BaCuSn in C2/m | optB86b-vdW | average DOS within approximately ±0.2 eV of the Fermi level: 0.606 states/eV per atom